DFT results

Crystal; Space group; System; Theory; Remark; Result
bare cubic TaN(100), distorted; -; reaction HfI4 → HfI3* + I*, 1.54 nm² cell; optB88-vdW//r2SCAN+rVV10; "not checked against measurements; a structure isn't fully relaxed; its electronic state is in doubt; the ideal slab's distortion is peculiar to this cell; the product is barely a minimum"; reaction energy to the adsorbed products, relative to the separated reactants -3.43 eV
2L MoSe2 (R-type, AbA BcB → AbA CaC sliding); -; layers pressed together at 8 GPa, registry given from bottom to top, anions as capital letters; DFT-LDA; the same calculation in r2SCAN+rVV10 missed its lab check; width of a shear domain wall in the Frenkel–Kontorova model 1.81 nm
Mn substituting for Al at the Σ5 (310)[001] symmetric tilt grain boundary in NiAl with the CsCl structure; -; one Al atom replaced by solute per 0.78 nm² of GB, 1.9 Å from the boundary plane; r2SCAN meta-GGA; not checked against measurements; bulk-to-segregation-site energy difference for the solute, substitutional in bulk NiAl as reference (negative = exothermic segregation) -0.06 eV
amorphous InGaZnO4 with a low mass density of 5.53 g cm⁻³; -; "O atom (of a hydroxyl; neighbours In at 2.10 Å (which has 5 O), In at 2.10 Å (6 O); H at 0.990 Å; 0.99 Å from the defect) at interstitial H (charge +1; as a hydroxyl; nearest metals Ga at 2.5 Å, In at 2.7 Å, In at 2.7 Å, In at 2.8 Å and Zn at 3.1 Å)"; r2SCAN with a full core hole; "such values missed their lab check; a learned potential made the glass"; "O K-edge NEXAFS onset shift referenced to the same atom without the defect 1.14 eV; O K-edge XANES centroid shift (same atom, with defect minus without) 1.18 eV"
amorphous 4:2:3 indium-gallium-zinc oxide; -; "Zn atom (bonded to 5 O; 2.57 Å from the defect) at an O vacancy holding two H (charge +2; as one H on metal and a hydroxyl; the missing O was bonded to 2 In and 2 Ga; nearest metals Ga at 1.8 Å, Ga at 2.2 Å, In at 2.4 Å, In at 2.5 Å and Zn at 3.5 Å)"; r2SCAN meta-GGA; "such values missed their lab check; a learned potential made the glass"; "⁶⁷Zn quadrupole coupling constant (C_Q) 22.1 MHz; asymmetry parameter η of the electric field gradient tensor 0.44"
otherwise H-passivated (110) surface of Si; -; band of the bend of SiH bonded to three Si (2 modes per cell) at the reacting site before the step SbH3(g) → SbH2* + H* (at two bonded surface atoms (bare Si and bare Si)), lateral cell size 1.3 nm²; DFT (PBEsol); not checked against measurements; absolute IR intensity A per cell (E-field perpendicular to the surface) 0.7 km/mol
C substituting for one Ti atom at a depth of 1.0 Å in Si-terminated C54 TiSi2(111); -; indexed with a < b < c, C off-site after relaxation; BEEF-vdW on rescaled rev-vdW-DF2 geometries; "the same calculation in rev-vdW-DF2 missed its lab check on pure metals; the clean surface is partly reconstructed"; substitution energy of C for Ti (C referenced to gas-phase CH4 minus 2 H2, Ti to solid Ti) 4.29 eV
α-cristobalite SiO2(101) with 4.9 Q3 silanols (single Si-OH) per nm²; -; "reaction O-Ru(C5H5)* + H2O + H2O → O-Ru(OH)* + CpH + H2O (co-reactant's ligand exchange; following O-H* + RuCp2 → O-Ru(C5H5)* + CpH; the grafted Ru is bonded to one O and one OH of the surface), 1.63 nm² slab cell"; r2SCAN+rVV10; not checked against measurements; "ΔE_coads, both molecules before reaction, negative means bound -1.75 eV; net reaction energy including product desorption, from separated reactants to separated products 2.61 eV; reaction energy from separated reactants to separated products, best site found 2.20 eV"
pair of neutral Ge and Re atoms in vacuum; -; lowest-energy spin-unrestricted solution found; scalar-relativistic CCSD(T); "less sure, as one determinant describes the pair poorly; unlike r2SCAN's"; 2M_S at R = 1.3 Å 1
the Σ11 (995)/(-3 -3 13)[1-10] asymmetric tilt grain boundary in fcc Rh; -; -; r2SCAN meta-GGA; "a lower structure may exist; may depend on the cell's size"; radius of the largest interstitial hole, to the nearest nucleus 2.08 Å
reaction Mo(CH3C(CH2)(CH3)N)((CH3)3CN)* → Mo((CH3)3CN)* + CH3C(CH2)(CH3)N* on Si-terminated Mo3Si(110); -; -; rev-vdW-DF2; this method puts whole depositions too far uphill; reaction energy E_rxn, non-interacting separate adsorbates 0.03 eV
pair of neutral B and Rh atoms in vacuum; -; lowest state found, E(AB) − E(A) − E(B); scalar-relativistic MP2; not checked against measurements; "V(r = 0.9 Å) 48.37 eV; V(r = 1 Å) 24.74 eV; V(r = 1.1 Å) 11.04 eV; V(r = 1.2 Å) 3.006 eV; V(r = 1.3 Å) -1.752 eV; V(r = 1.4 Å) -4.543 eV"
wurtzite Al0.75Sc0.25N with La on 16.7% of the cation sites; -; stress-free, one quasi-random Al28Sc12La8N48 cell, single domain; r2SCAN+rVV10; -; "clamped-ion piezoelectric constant e33 -0.65 C/m²; internal-strain part of the piezoelectric stress constant e33 2.64 C/m²; elastic stiffness coefficient C33, clamped-ion contribution 332 GPa"
zinc-blende AlAs; F-43m; interstitial Ni, neutral, 1e20 defects/cm³; HSE06 (partly with r2SCAN force constants) + T-matrix and Boltzmann transport; "the same calculation in r2SCAN missed its lab check; rough, as an atom is too loosely held to be harmonic"; "mean phonon scattering rate at 0.5 THz due solely to defect-induced IFC changes 0.0055 ns⁻¹; mean phonon scattering rate at 1 THz due solely to defect-induced IFC changes 0.11 ns⁻¹; mean phonon scattering rate at 1.5 THz due solely to defect-induced IFC changes 0.90 ns⁻¹; mean phonon scattering rate at 2 THz due solely to defect-induced IFC changes 7.5 ns⁻¹; mean phonon scattering rate at 3 THz due solely to defect-induced IFC changes 52 ns⁻¹; mean phonon scattering rate at 4 THz due solely to defect-induced IFC changes 39 ns⁻¹"
gas-phase dissociation MoCpCl⁻ → MoCl⁻ + Cp; -; -; ωB97M-V//ωB97X-D3(BJ); "not checked against measurements; a ground state's spin is unsure"; fragmentation energy at 0 K 3.63 eV
an isolated pair of neutral Na and Hg atoms; -; lowest electronic state found; scalar-relativistic r2SCAN; -; "splitting between the two lowest-energy electron configurations found (R = 0.9 Å) 0.64 eV; splitting between the two lowest-energy electron configurations found (R = 1 Å) 0.68 eV; splitting between the two lowest-energy electron configurations found (R = 1.1 Å) 0.08 eV; splitting between the two lowest-energy electron configurations found (R = 1.2 Å) 0.22 eV; splitting between the two lowest-energy electron configurations found (R = 1.3 Å) 0.04 eV; splitting between the two lowest-energy electron configurations found (R = 1.4 Å) 0.07 eV"
amorphous indium gallium oxide with an atomic In:Ga ratio of 2:1; -; metal atom (of those within 4 Å) whose 1s level changes most at an O vacancy (charge +2); HSE06 ΔSCF on r2SCAN geometries; "not checked against measurements; a learned potential made the glass; some sites aren't minima in HSE06; some sites include a lasting rearrangement of the glass"; Ga 2p binding energy shift scatter (1σ, 4 sites where the selected atom is Ga) 0.38 eV
polar orthorhombic (Pca21) ZrO2 with Ga on 6.25% of the cation sites and Nb on 6.25% of the cation sites; -; stress-free, one quasi-random Zr28Ga2Nb2O64 cell; HSE06 hybrid DFT; not checked against measurements; theoretical bandgap (counting any defect levels) 4.84 eV
HF on beta-Si3N4 (0001) having 6.0 OH/nm² plus 6.0 NH/nm²; -; intact molecule, surface coverage 0.67 nm^-2; RPA@PBEsol//r2SCAN+rVV10; "not checked against measurements; the surface is metastable, as it has a lower form"; adsorption energy, defined as E(adsorbate/surface) − E(surface) − E(free adsorbate) -0.40 eV
pair of neutral Na and Zr atoms in vacuum; -; lowest state found, E(AB) − E(A) − E(B); scalar-relativistic ωB97M-V; not checked against measurements; "V(r = 0.5 Å) 911.3 eV; V(r = 0.6 Å) 512.4 eV; V(r = 0.7 Å) 297.9 eV; V(r = 0.8 Å) 184.3 eV; V(r = 0.9 Å) 120.9 eV; V(r = 1 Å) 82.51 eV"
P/γ-TiAl(110) (Al termination); -; -; rev-vdW-DF2; -; "nearest surface Al distance from adsorbate P 2.36 Å; nearest surface Ti distance from adsorbate P 2.56 Å"
the reaction Al(CH3CH(CH2)CH3)3* + ScBr3* → Al(CH3CH(CH2)CH3)3Br* + ScBr2* on Al/Sc-terminated Al3Sc(111); -; -; harmonic transition-state theory on r2SCAN+rVV10//rev-vdW-DF2; "the same calculation in rev-vdW-DF2 missed its lab check on barriers; no saddle was found on the path"; "log10 of the forward reaction rate per site in s⁻¹ at unit coverages and 200 °C 0.1; log10 of the forward reaction rate per site in s⁻¹ at unit coverages and 300 °C 2.6; log10 of the forward reaction rate per site in s⁻¹ at unit coverages and 400 °C 4.4; log₁₀(k_−1/s⁻¹), reverse step, per site with θ = 1 for each reacting adsorbate, T = 300 °C 11.8"
[Ga(C2H3O2)(H2O)5]²⁺(aq); -; "octahedral, singlet, ligand bound by 1 carboxyl O; ligand, in any protonation state: acetate"; B3LYP-D4/C-PCM with 12 explicit outer waters; a structure keeps a stray imaginary mode; "average Ga–O(carboxyl) bond length 1.998 Å; mean bond length ⟨Ga–Ow⟩ 2.001 Å; number of H-bonds donated to outer-shell waters 9; count of accepted hydrogen bonds from outer-sphere water 2"
Cl substituting for Ti at the coincidence interface of C54 TiSi2(001) with Ti-terminated TiN(111); -; substituting on the most open Ti site, one solute atom per 1.38 nm², matched at 7:19 surface cells, rotated by 4.2°, TiN strained by -3.1% and -3.6%, with a the shortest axis and c the longest; r2SCAN meta-GGA; "not checked against measurements; an idealized interface, with no sites tried inside the TiN; the host has moments that may be an artifact; the interface was relaxed in a higher electronic state; the solute relaxes over 1 Å off that site"; bulk-to-segregation-site energy difference for the solute, substitutional in bulk TiSi2 as reference (negative = exothermic segregation) -3.89 eV